At the HISS level, O-site N with added H close to the a-Al2O3/a-InGaZnO4 interface (6.5 Å into the a-InGaZnO4 from interface 1) (remark: one site in one model; a metastable level in HSE06; the passivant doesn't stay bonded at the defect; the same calculation in HSE06 missed its lab check) shows a (+1/0) charge transition level above the a-InGaZnO4 VBM of 1.73 eV.